When Cd1 O4 Os1 Sr1 [I4mm] is calculated with DFT (PBE), the density of states within about 0.2 eV of the Fermi energy is 0.377 states/eV per atom.
When Cs1 Cu2 Hf2 N4 Rb1 [I-42m] ((001) in-plane biaxial strain of +1%) is calculated with DFT (PBEsol) (remark: doubtful: the gap is so narrow that the bands may be crossed or inverted), the theoretical E_g^dir is 0.676 eV.
When C4 Dy1 La1 Ru6 [P6/mmm] ((11-20) in-plane biaxial strain of +1.2%) is calculated with PET-OMat-S (machine-learned potential), the average volume per atom is 13.1 A^3/atom.
When S1 Se1 Zn2 [P3m1] is calculated with DFT (PBE) (remark: without LO-TO splitting), the highest Γ-point phonon frequency is 285 cm^-1.
When a free-standing 2D crystal of Ni1 Te1 (biaxial in-plane strain ε = +2.4%) is calculated with DFT (LDA), the electron work function is 4.53 eV.
When Ca1 O6 Sr1 Ti2 [Imm2] is calculated with SevenNet-l3i5 (machine-learned potential), the average volume per atom is 11.9 A^3/atom.
We ran hybrid DFT (HSE06) on Bi2 O6 Zn1 [P42/mnm] (remark: doubtful: the step to a band edge, which was taken from another method's bands, may not hold here) and found that its theoretical electronic band gap is 0.00 eV. When it is measured, the band gap is 1.8 eV (approximate, n-type conducting).
When Hf3ZrO8 [P-1] (P-1 order with 41% unlike pairs) is calculated with HSE06@PBE, the theoretical electronic band gap is 5.76 eV.
We ran MACE-MPA-0+D3(BJ) (machine-learned potential) on Cd3 Hg1 S4 [P3m1] (uniaxial strain ∥ [11-20]: -1%) and found that its average volume per atom is 25.5 A^3/atom.
We ran DFT (PBEsol) on Fe1 Li1 S2 [C2/m] and found that its lattice parameter along the a axis is 5.835 Å, its cell parameter along the b axis is 3.382 Å, its unit-cell edge length c is 5.575 Å, its mass density is 3.830 g/cc, its average nearest-neighbor distance is 2.334 Å and its interaxial angle β in the conventional cell is 90.10 deg.
We ran CHGNet 0.3.0 (machine-learned potential) on LaFeLu2O6 [Amm2] and found that its Hill shear modulus is 46.09 GPa, its aggregate Young's modulus Y (VRH) is 125.6 GPa, its ν_H is 0.362, its longitudinal wave speed c_L in a polycrystal is 5.171 km/s, its v_t (polycrystal) is 2.403 km/s and its Θ_D (elastic) is 339.8 K.
We ran DFT (PBE) on MgHg2Zn3Se6 [P31m] (remark: doubtful: it includes the strain energy of another functional's geometry) and found that its formation energy from the elements is -0.56 eV atom⁻¹.